Computed values

DD-PBE0 on HSE06 geometries run on hafnon (HfSiO4), phosphorus replacing silicon adjacent to yttrium replacing hafnium, charge +1, spin 1/2, about Cs symmetry, nucleus: O with 1 Si at 1.60 Å and 2 Hf at 2.13 to 2.29 Å, 2.67 Å from the atom with the most spin, mean of 2 alike (remark: the sign means little, as η is near 1) finished: ¹⁷O quadrupole coupling constant = 2.50 MHz
HSE06-D3(BJ)//r2SCAN+rVV10 run on (10-10) surface of GaN with one NH2 bonded to each outermost gallium atom and one H to each outermost nitrogen atom, etch step *Ga + *NH2 + HCl(g) + H2O(g) → *Ga-Cl + H2O(g) + NH3(g) (HCl turning NH2 into NH3, with H2O as the proton's relay), 0.99 nm² cell (remark: not checked against measurements) finished: total adsorption energy of the two co-adsorbed reactants (negative for exothermic adsorption) = -1.06 eV, E_rxn (non-interacting products minus non-interacting reactants) = -1.10 eV, reaction energy from separated reactants to separated products at the most favorable site found = -1.20 eV, energy of reaction from infinitely separated reactants to surface-bound products prior to desorption = -2.05 eV, combined desorption energy of the two volatile products = 0.95 eV